- As₂Se₃Y₄(0001) (P3̄m1): r2SCAN+rVV10 ionization potential 6.89 eV